First-principles data

Compound & Symmetry & experiment & Method & Remark & Refractive index & Birefringence \\
\hline
BaMnO$_{3}$ & P6$_{3}$mc, No. 186 & - & revPBE & of the electrons alone, at long wavelengths & 2.33 & 0.739 \\
alpha-KNO$_{3}$ & Pnma, No. 62 & refractive index = 1.335 (at 589 nm, lower of two listed indices), size of the birefringence = 0.17 (orthorhombic nitre, at 589 nm) & revPBE & of the electrons alone, at long wavelengths & 1.39 & 0.155 \\
chalcopyrite CdSiAs$_{2}$ & - & - & DFT-r2SCAN & of the electrons alone, at long wavelengths & 3.37 & 0.00697 \\
cubic CoO & Fm$\bar{3}$m, No. 225 & refractive index = 2.33 (B1, at 589 nm) & DFT-HSE06 & of the electrons alone, at long wavelengths & 2.22 & 0.000 \\